{"formula": "Rb2SrBr4", "sg": "#55", "xc": "r2SCAN+rVV10", "average QTAIM charge of Rb [e]": 0.84, "average QTAIM charge of Sr [e]": 1.59, "average QTAIM charge of Br [e]": -0.82}
{"formula": "Na2Tl3RuO6", "sg": "#12", "xc": "r2SCAN meta-GGA", "N(E_F) including spin-orbit coupling [per eV per atom]": 0.16}
{"formula": "GdCoGa2", "sg": "Cmmm", "xc": "r2SCAN meta-GGA", "remark": "metallic, and in good metals electrons carry most of the heat", "Pugh's ratio B/G": 1.97, "longitudinal wave speed c_L [km s⁻¹]": 4.41, "transverse speed of sound [km s⁻¹]": 2.42, "mean sound speed [km s⁻¹]": 2.70, "Θ_D [K]": 306, "minimum phonon thermal conductivity [W/mK]": 0.74}
{"formula": "Sr6PdAu2", "sg": "Pnnm", "xc": "r2SCAN meta-GGA", "average QTAIM charge of Sr [e]": 1.08, "average QTAIM charge of Pd [e]": -2.23, "average QTAIM charge of Au [e]": -2.14}
{"formula": "KGdZnSe3", "sg": "#63", "xc": "r2SCAN+rVV10", "Zn–Se nearest-neighbor distance [Å]": 2.42, "Gd–Se nearest-neighbor distance [Å]": 2.88, "K–Se nearest-neighbor distance [Å]": 3.31}
{"formula": "Mg2MnCo5B2", "sg": "Pbam", "xc": "r2SCAN meta-GGA", "magnetization M [μ_B/atom]": 0.00}
{"formula": "MgFeSn4", "sg": "#140", "xc": "r2SCAN meta-GGA", "Fe 3d electron count per atom (filled states)": 6.9, "occupied Fe 3d band center relative to the Fermi level [eV]": -2.34, "Sn 5s electron count per atom (filled states)": 1.6, "occupied Sn 5s band center relative to the Fermi level [eV]": -7.09, "Sn 5p electron count per atom (filled states)": 2.7, "occupied Sn 5p band center relative to the Fermi level [eV]": -3.34}
{"formula": "CaTeO4", "sg": "P2/c", "xc": "r2SCAN meta-GGA", "Te 5s electron count per atom (filled states)": 0.7, "barycentre of the filled part of the Te 5s band referenced to the valence band edge E_v [eV]": -9.42, "Te 5p electron count per atom (filled states)": 1.3, "barycentre of the filled part of the Te 5p band referenced to the valence band edge E_v [eV]": -5.22, "O 2p electron count per atom (filled states)": 5.1, "barycentre of the filled part of the O 2p band referenced to the valence band edge E_v [eV]": -2.22}
{"formula": "Mn2RuZnN", "sg": "#123", "xc": "r2SCAN meta-GGA", "CIE L*": 78, "a* coordinate in CIELAB color space": 1, "b* (CIELAB color)": 8, "CIELAB chroma C*": 8}
{"formula": "Cs2KMn2Cl7", "sg": "#139", "xc": "r2SCAN+U+rVV10", "m_e* [m_e]": 2.60}
{"formula": "Na2LiCrCl6", "sg": "#146", "xc": "r2SCAN+U", "average QTAIM charge of Na [e]": 0.89, "average QTAIM charge of Li [e]": 0.92, "average QTAIM charge of Cr [e]": 1.68, "average QTAIM charge of Cl [e]": -0.73}
{"formula": "Sc2NiPtSb2", "sg": "#6", "xc": "r2SCAN meta-GGA", "m_n* at 8° to the bc-plane normal [m_e]": 0.66, "electron mass parallel to the b-axis [m_e]": 1.3, "electron effective mass at 8° from the c axis [m_e]": 1.6}
{"formula": "V5W2Mo", "sg": "#139", "xc": "r2SCAN meta-GGA", "K_0 [GPa]": 216}
{"formula": "Mg5In8Sn", "sg": "#82", "xc": "r2SCAN meta-GGA", "ΔH_f [eV per atom]": -0.03}
{"formula": "LiTiCoGe", "sg": "F-43m", "xc": "r2SCAN meta-GGA", "m_e* [m_e]": 4.80}
{"formula": "W2MoSe6", "sg": "P3m1", "xc": "r2SCAN+rVV10 shifted to the HSE06 gap", "refractive index n (λ → ∞)": 3.44, "ε_∞": 11.8, "real refractive index (589 nm)": 4.23, "birefringence Δn at long wavelengths": 0.720, "Δn(589 nm)": 1.480, "lowest photon energy with direct absorption coefficient α_dir ≥ 1 μm⁻¹ [eV]": 1.90}